Calculated properties

Calculations on PtAu2Zn3 (P4/mmm) with r²SCAN yield a V/N of 15.2 Å³/atom.

With r²SCAN + SOC, we obtain for C10H13NO6 (P1) a valence-band spin splitting of 0.00 meV and a conduction-electron spin splitting of 0.00 meV.

Calculations on the copper niobium germanide Cu2NbGe (P4/mmm) with r²SCAN yield a CIE L* of 73, a CIELAB a* of 0.00, a CIELAB yellow-blue coordinate b* of 0.00 and a CIE 1976 a,b chroma of 1.

Calculations on HoNiB4 (I4/mmm) with r²SCAN yield a nearest-neighbour spacing d(B–B) of 1.67 Å, a nearest-neighbour bond length d(Ni–B) of 2.06 Å and a nearest-neighbour bond length d(Ho–B) of 2.75 Å.

With r²SCAN+U+rVV10, we obtain for MnSn2O2Br2 (C2/m) a paramagnetic Curie–Weiss temperature of -29 K.

Calculations on Pd2Au3In3 intermetallic (P-62m) with HSE yield a computed VBM–CBM gap of 0.00 eV.

Calculations on K2LaTa5O15 (P4/mbm) with r²SCAN shifted to the HSE06 gap yield a refractive index for 589 nm light polarised normal to the c axis of 2.12 and a refractive index n_c at 589 nm of 2.15.

Calculations on the indium titanium tantalum selenide In2TiTa2Se6 (C2/m) with r²SCAN+rVV10 yield an ε′(633 nm) of 4.0 and an optical dielectric constant (imaginary part, 633 nm) of 11.

With r²SCAN, we obtain for Hf3ZrV8 intermetallic (P3m1) a Zr-site V_zz of -2.93 ×10²¹ V/m², an EFG asymmetry (Zr) of 0.00, an absolute value of the nuclear quadrupole coupling constant of zirconium of 12.5 MHz and a highest Zr NQR frequency of 3.74 MHz.

With r²SCAN, we obtain for PdGaSn intermetallic (F-43m) an elastic constant C11 of 122 GPa, an elastic constant C12 of 83.0 GPa and an elastic constant C44 of 28.1 GPa.

Calculations on MgHfIrZn intermetallic (F-43m) with r²SCAN yield a reflectivity (450 nm) of 48 %, a reflectivity (550 nm) of 35 %, a reflectivity (633 nm) of 41 % and a reflectivity (650 nm) of 45 %.

Calculations on La(CN2)Cl (P2_1/m) with r²SCAN yield an electron DOS effective mass of 3.5 m0, a N_C (300 K) of 1.6e+20 cm^-3, an energy separation between the two lowest conduction bands of 0.16 eV, a hole effective mass of 4.2 m0, a m_h* (DOS) of 10 m0 and a 300 K effective density of valence-band states N_V of 8.5e+20 cm^-3.